Q: What does r2SCAN give for DyRh3C in Pm-3m, #221?
A: The wavelength at the reflectance minimum is 740 nm and the R_min at the reflectivity dip is 49 %.

Task: estimate the r2SCAN result for Zr3Ir2Zn3 in P-62m, #189.
Answer: wavelength at the reflectance minimum 560 nm and R_min at the reflectivity dip 52 %